Simulation summary

| formula | case | functional | remark | result |
|---|---|---|---|---|
| free-standing ZrO2 slab (parent phase: polar orthorhombic Pca21, orientation: (011), cation layers: 8) | polar axis along c, under -1.5% biaxial strain, clean surfaces | r2SCAN+rVV10 | not checked against measurements; it may have no barrier to the lower form; only metastable | effective co-ordination number of cation layer 1, counting inwards from the face with positive bound polarisation charge 4.6; effective co-ordination number of cation layer 2, counting inwards from the face with positive bound polarisation charge 6.3; effective co-ordination number of cation layer 3, counting inwards from the face with positive bound polarisation charge 6.6; effective co-ordination number of cation layer 4, counting inwards from the face with positive bound polarisation charge 6.6; effective co-ordination number of cation layer 5, counting inwards from the face with positive bound polarisation charge 6.4; effective co-ordination number of cation layer 6, counting inwards from the face with positive bound polarisation charge 6.6 |
| free-standing Hf0.5Zr0.5O2 slab (parent phase: polar orthorhombic Pca21, orientation: (001), cation layers: 6) | polar axis along c, alternating Hf/Zr layers, uptake of 3 H2O per 26 Å² on each face, face polarity labels taken from the as-cut slab | r2SCAN+rVV10 | not checked against measurements; the film left that phase as it relaxed, and what it became depends on the search | effective co-ordination number of cation layer 1, counting inwards from the face with positive bound polarisation charge 6.7; effective co-ordination number of cation layer 6, counting inwards from the face with positive bound polarisation charge 6.8 |